r2SCAN+rVV10 predicts that an O atom (in CO; bonded to C; one of 2 alike) of the adsorbed product of the step Co(C5H5)(CO)* → Co(C5H5)* + CO* (earlier: CoCp(CO)2 dissociates at its bond to CO) on clean Ru(0001) (areal coverage of 0.99 per square nanometer) (remark: not fully relaxed in its magnetic state; may be in another magnetic state; the product may have lower forms) has a bond length O-C of 1.15 Å and a height above the adsorbate-free surface's top heavy atom of 3.1 Å.